DFT results

## ILuO3Ti (C2/m)
r2SCAN+rVV10 shifted to the HSE06 gap results
n(0): 2.10
electronic dielectric constant: 4.41
n(589 nm): 2.17
Δn (long-wavelength limit): 0.101
589 nm birefringence: 0.113
Abbe coefficient: 22

## NbNi15Sn4 (P4/mmm)
r2SCAN results
imaginary part of the interband dielectric function at 0.5 eV: 42
imaginary part of the interband dielectric function at 0.75 eV: 71
imaginary part of the interband dielectric function at 1 eV: 80
imaginary part of the interband dielectric function at 1.25 eV: 61
imaginary part of the interband dielectric function at 1.5 eV: 45
imaginary part of the interband dielectric function at 2 eV: 23

## Ca2Rh3PtAs4 (P-4m2)
r2SCAN results
bulk modulus: 118 GPa

## Nb6WRh (Pm-3)
r2SCAN results
volume-normalized absorption cross section of a small nanosphere in water (400–700 nm): 10 μm²/μm³
volume-normalized absorption cross section of a small nanosphere in water (700–1350 nm): 3.0 μm²/μm³

## F6FrTc (R-3m)
r2SCAN results
electron effective mass: 14.00 m₀

## Ag3O14P2Sb3 (P2_1/c)
HSE06 results
computed E_g: 2.37 eV

## D019 InTi3
r2SCAN results
11 component of the elastic stiffness tensor in Voigt notation: 187 GPa
12 component of the elastic stiffness tensor in Voigt notation: 90.1 GPa
13 component of the elastic stiffness tensor in Voigt notation: 66.2 GPa
33 component of the elastic stiffness tensor in Voigt notation: 229 GPa
44 component of the elastic stiffness tensor in Voigt notation: 40.0 GPa

## CoIr (C2/m)
r2SCAN results
volume per atom: 12.8 Å³ per atom

## Pd4CuGaP (P4/mmm)
r2SCAN results
hyperbolic spectral bandwidth Δ(ħω): 0.00 eV
mean imaginary part of the interband dielectric function from 800 to 2500 nm: 31

## K2S3Tl2 (C2/m)
HSE06 results
computed E_g: 1.02 eV

## Au7Ga4Y3 (C2/m)
r2SCAN results
spectral reflectance R(λ) at 450 nm: 53 %
spectral reflectance R(λ) at 550 nm: 57 %
spectral reflectance R(λ) at 633 nm: 61 %
spectral reflectance R(λ) at 650 nm: 61 %

## GeRb4SnZn2 (Amm2)
r2SCAN results
electron effective mass: 0.60 m₀

## Ba2MgRh (R3m)
r2SCAN+rVV10 results
imaginary part of the interband dielectric function at 0.5 eV: 38
imaginary part of the interband dielectric function at 0.75 eV: 25
imaginary part of the interband dielectric function at 1 eV: 23
imaginary part of the interband dielectric function at 1.25 eV: 17
imaginary part of the interband dielectric function at 1.5 eV: 16
imaginary part of the interband dielectric function at 2 eV: 12

## InSb2Se (P2_1/m)
r2SCAN+rVV10 results
In–Se nearest-neighbor distance: 2.71 Å
nearest-neighbour Sb–Sb distance: 2.86 Å

## As3GeSe4Y8 (R-3m)
r2SCAN results
spectral reflectance R(λ) at 450 nm: 30 %
spectral reflectance R(λ) at 550 nm: 25 %
spectral reflectance R(λ) at 633 nm: 25 %
spectral reflectance R(λ) at 650 nm: 25 %

## C16H32Co3N6O16S2 (P-1)
r2SCAN+rVV10 results
volume per atom: 8.3 Å³ per atom

## As2Ca6Pt (P-62m)
r2SCAN+rVV10 results
orbital-resolved DOS at E_F for Ca 3d (eV⁻¹ per Ca atom): 0.32
orbital-resolved DOS at E_F for Pt 5d (eV⁻¹ per Pt atom): 0.047
orbital-resolved DOS at E_F for As 4s (eV⁻¹ per As atom): 0.008
orbital-resolved DOS at E_F for As 4p (eV⁻¹ per As atom): 0.14

## NVY2Zn (P4/mmm)
r2SCAN results
principal component of the electric field gradient at the zinc site: -0.02 ×10²¹ V/m²
principal component of the electric field gradient at the nitrogen site: -3.41 ×10²¹ V/m²
EFG asymmetry parameter η at the N site: 0.00
unsigned quadrupole coupling constant (QCC) of N: 1.69 MHz
max. NQR freq. (N): 1.26 MHz

## As3La2NiPt4 (P-4m2)
r2SCAN results
Pt–As nearest-neighbor distance: 2.47 Å
Ni–Pt nearest-neighbor distance: 2.48 Å
La–Ni nearest-neighbor distance: 3.29 Å

## B2CuO6Sn (P-1)
r2SCAN results
E_f: -1.98 eV/atom

## F3Ir2O2 (C2/c)
r2SCAN results
E_f: -1.29 eV/atom

## As3Ir4SnSr2 (P-4m2), 119Sn Mössbauer spectrum
r2SCAN results
Sn Mössbauer shift δ (w.r.t. CaSnO3 or SnO2): 1.63 mm/s
ΔE_Q(Sn): 1.32 mm/s
principal component of the electric field gradient at the tin site: -15.9 ×10²¹ V/m²
EFG asymmetry parameter η at the Sn site: 0.00

## Ag2BeSe4Si (I-4)
HSE06 results
computed minimum direct band gap: 2.44 eV
computed band gap including spin-orbit coupling: 2.40 eV

## InSbSn (P6_3mc)
r2SCAN+rVV10 results
hyperbolic spectral bandwidth Δ(ħω): 0.00 eV
mean imaginary part of the interband dielectric function from 800 to 2500 nm: 53

## Rb3InOS2 (C2/m)
r2SCAN results
band gap E_g neglecting spin-orbit coupling (r2SCAN): 2.53 eV

## FePd6Pt (P4/mmm)
r2SCAN results
DOS(E_F) (with SOC): 1.03 per eV per atom

## Mg3O4Rb2 (C2/c)
r2SCAN + SOC results
magnitude of the valence-band spin splitting: 0.00 meV
VB spin-splitting coefficient α: 0.00 eV Å
magnitude of the conduction-band spin splitting: 0.00 meV
coefficient α of the linear-in-k spin splitting in the conduction band: 0.00 eV Å

## Si2Ti2W (P4/mbm)
r2SCAN results
average QTAIM charge of Ti: 1.33 e
average QTAIM charge of W: -0.31 e
average QTAIM charge of Si: -1.18 e

## BeGa4Ir5 (P4/mmm)
r2SCAN results
avg. Bader vol. (Ir): 18.5 Å3
avg. Bader vol. (Be): 2.1 Å3
avg. Bader vol. (Ga): 9.5 Å3

## calcium diselenite (Pbcn)
r2SCAN results
m*_DOS (electrons): 1.4 m₀
N_C (300 K): 4e+19 per cm³
energy difference between the first and second conduction bands: 0.24 eV
hole effective mass m_h*: 3.7 m₀
m*_DOS,h: 4.8 m₀
effective density of states in the valence band at 300 K: 2.7e+20 per cm³

## MoPt4Rh (C2/m)
r2SCAN results
computed E_g: 0.00 eV

## BiIrSe (P2_13)
HSE06 results
computed E_g: 1.18 eV